Computed values

Formula & Space group & Theory & Electron effective mass [m_e] \\
\hline
trigonal ScAl$_{5}$N$_{6}$ & No. 157 & r2SCAN+D3(BJ) & 1.03 \\
orthorhombic KNa$_{7}$O$_{4}$ & No. 44 & GGA-PBEsol & 0.30 \\